orthorhombic ZrNHCl2 (Pnma, No. 62) / r2SCAN+rVV10 / mass density: 3.13 g/cm3 / cohesive energy Ec: 4.54 eV/atom
MgIn2Se4 (Fd-3m) / r2SCAN+rVV10 / mass density: 5.26 g/cm3 / energy relative to competing phases: 10 meV/atom / cohesive energy Ec: 3.47 eV/atom
trigonal CeLi2P2 (P-3m1, No. 164) / r2SCAN+rVV10 / mass density: 3.64 g/cm3 / energy relative to competing phases: 14 meV/atom / cohesive energy Ec: 4.06 eV/atom [lab value: density 3.45 g/cm³ (hexagonal, X-ray density, X-ray diffraction)]
K2TaNbO6 (R3m) / DFT (r2SCAN) / mass density: 5.79 g/cm3 / energy relative to competing phases: 3 meV/atom / cohesive energy Ec: 6.16 eV/atom
CaHF (F-43m) / r2SCAN+rVV10 / mass density: 2.53 g/cm3 / energy relative to competing phases: 28 meV/atom / cohesive energy Ec: 4.28 eV/atom
TlAuCl4 (I41/a) / r2SCAN+rVV10 / mass density: 5.44 g/cm3 / energy relative to competing phases: 55 meV/atom / cohesive energy Ec: 2.64 eV/atom
orthorhombic NbK2OBr5 (Imm2, No. 44) / optB86b-vdW / mass density: 3.65 g/cm3
triclinic RuSi4P4 (P1, No. 1) / r2SCAN+rVV10 / mass density: 3.72 g/cm3 / energy relative to competing phases: -85 meV/atom / cohesive energy Ec: 4.88 eV/atom